LDA gives Al at the Si position (site 9 of 9) in CSi3 in Pm (sublattice concentration 1/18) (remark: doubtful: it includes the strain energy of another functional's geometry) a substitutional energy of -0.6 eV.

r2SCAN predicts that Zr at the Sc position in wolframite-type ScTaO4 in P2/c (sublattice concentration 1/4) has a substitutional energy of 2.0 eV.

PET-OMat-S (machine-learned potential) gives an I substitutional in trigonal Se (sublattice concentration 1/27) (remark: doubtful: it includes the strain energy of another functional's geometry) a substitutional energy of 0.5 eV.

PBE predicts that P at the S position in a sheet of TiSnSSe3 (sublattice concentration 1/6) has a substitutional energy of 2.1 eV.

PBEsol predicts that Cl at the O position (next to 1 Cd and 3 Ga) in ordered CdIn0.5Ga1.5O4 in R-3m (sublattice concentration 1/16) has a substitutional energy of 2.3 eV.

PET-OMAD-S (machine-learned potential) gives Se at the Te position in cinnabar-type HgTe (sublattice concentration 1/12) a substitutional energy of -0.1 eV.

LDA predicts that Eu at the K position in KScO2 in R-3m (sublattice concentration 1/7) has a substitutional energy of 0.0 eV.

LDA predicts that B at the Si position in stannite Cu2HgSiTe4 in I-42m (sublattice concentration 1/4) (remark: doubtful: it includes the strain energy of another functional's geometry) has a substitutional energy of 1.0 eV.

MACE-MPA-0 (machine-learned potential) predicts that Se at the Sb position in ordered InP0.5Sb0.5 in R3m (sublattice concentration 1/7) has a substitutional energy of -0.7 eV.

SevenNet-0+D3(BJ) (machine-learned potential) gives P substituting for O (site 1 of 4) in ScAlTa2O8 in Imm2 (1 in 24) a substitutional energy of 7.6 eV.

PBE+D3(BJ) gives Sb at the Se position in ZrSe2 in P-3m1 (biaxial ε∥ = +0.75% on (0001), doping level 1/18) (remark: doubtful) a substitutional energy of 2.2 eV.

PBE+D3 predicts that Te at the Cl position in Mg2PCl in R3m (sublattice concentration 1/7) (remark: doubtful: it includes the strain energy of another functional's geometry) has a substitutional energy of 1.5 eV.

LDA predicts that Hf at the Sc position (site 1 of 3) in Sc5AlN6 in C2/m (sublattice concentration 1/15) (remark: doubtful) has a substitutional energy of -0.7 eV.

MACE-MPA-0+D3(BJ) (machine-learned potential) predicts that Fe substituting for Ga (next to 1 Ga, 2 Se and 1 Te) in Ga3Te2Se in C2/m (1 in 18) has a substitutional energy of 1.5 eV.

PBE gives In substituting for Hg in CdHgTe2 in R3m (1 in 7) (remark: doubtful) a substitutional energy of -0.2 eV.

SevenNet-l3i5 (machine-learned potential) gives vanadium at the Si position (site 6 of 6) in Si6CGe5 in P3m1 (sublattice concentration 1/18) a substitutional energy of 2.2 eV.

WC gives In substituting for Zn (next to 4 Se) in MgZn3S2Se2 in P3m1 (1 in 12) (remark: doubtful: it includes the strain energy of another functional's geometry) a substitutional energy of 1.4 eV.

LDA gives Al substituting for Si (next to 4 Si) in SnSi3 in R3m (1 in 21) (remark: doubtful: it includes the strain energy of another functional's geometry) a substitutional energy of 0.2 eV.

PET-MAD-S 1.6+D3(BJ) (machine-learned potential) predicts that Pb at the Ga position in zinc-blende GaAs in F-43m (sublattice concentration 1/16) has a substitutional energy of 1.6 eV.

LDA gives P substituting for Te (6-fold site) in InSbSTe2 in R3m (1 in 14) (remark: doubtful: it includes the strain energy of another functional's geometry) a substitutional energy of 0.9 eV.

PBEsol+D3 predicts that Sn at the Sb position in In3As2Sb in P3m1 (sublattice concentration 1/4) (remark: doubtful: it includes the strain energy of another functional's geometry) has a substitutional energy of 0.5 eV.

PBEsol gives Sb substituting for Bi in Ba4Bi3 in I-43d (1 in 12) a substitutional energy of -0.2 eV.

PBEsol gives Ge at the Sb position (next to 4 Al) in ordered Ga0.25Al0.75P0.25Sb0.5As0.25 in Pm (sublattice concentration 1/8) (remark: doubtful) a substitutional energy of 0.7 eV.

vdW-DF-C09 gives B at the C position in Y2CH2 in P-3m1 (sublattice concentration 1/6) (remark: doubtful: it includes the strain energy of another functional's geometry) a substitutional energy of 1.6 eV.